Computed values

orthorhombic K₂CuVSe₄ [#70], temperature: 300, doping: 20 by r2SCAN => complexity factor with 10²⁰ electrons per cm³ at 300 K 1.5, ratio of the best axis's peak power factor with electrons at 300 K to the worst axis's at that doping 35.8, complexity factor with 10²⁰ holes per cm³ at 300 K 2.3, ratio of the best axis's peak power factor with holes at 300 K to the worst axis's at that doping 59.2
orthorhombic CsYHgTe₃ [#63], temperature: 300, doping: 20 by r2SCAN => complexity factor with 10²⁰ electrons per cm³ at 300 K 1.5, ratio of the best axis's peak power factor with electrons at 300 K to the worst axis's at that doping 369.0, complexity factor with 10²⁰ holes per cm³ at 300 K 1.3, ratio of the best axis's peak power factor with holes at 300 K to the worst axis's at that doping 17.6
CaAl2Si2-type BaCd₂As₂, temperature: 300, doping: 20 by r2SCAN => complexity factor with 10²⁰ electrons per cm³ at 300 K 2.3, ratio of the best axis's peak power factor with electrons at 300 K to the worst axis's at that doping 49.4, complexity factor with 10²⁰ holes per cm³ at 300 K 1.8, ratio of the best axis's peak power factor with holes at 300 K to the worst axis's at that doping 1.1
trigonal SrCd₂Sb₂ [#164], temperature: 300, doping: 20 by r2SCAN => complexity factor with 10²⁰ electrons per cm³ at 300 K 1.8, ratio of the best axis's peak power factor with electrons at 300 K to the worst axis's at that doping 84.9, complexity factor with 10²⁰ holes per cm³ at 300 K 1.8, ratio of the best axis's peak power factor with holes at 300 K to the worst axis's at that doping 1.3, two-signed Seebeck coefficient at 300 K 0.0 μV/K
stannite Cu₂ZnSiTe₄ [#121], temperature: 300, doping: 20 by r2SCAN => complexity factor with 10²⁰ electrons per cm³ at 300 K 2.1, ratio of the best axis's peak power factor with electrons at 300 K to the worst axis's at that doping 1.4, complexity factor with 10²⁰ holes per cm³ at 300 K 1.8, ratio of the best axis's peak power factor with holes at 300 K to the worst axis's at that doping 1.1
hexagonal LuAl₃C₃ [#194], temperature: 300, doping: 20 by r2SCAN => complexity factor with 10²⁰ electrons per cm³ at 300 K 4.3, ratio of the best axis's peak power factor with electrons at 300 K to the worst axis's at that doping 2.8, complexity factor with 10²⁰ holes per cm³ at 300 K 1.4, ratio of the best axis's peak power factor with holes at 300 K to the worst axis's at that doping 6.2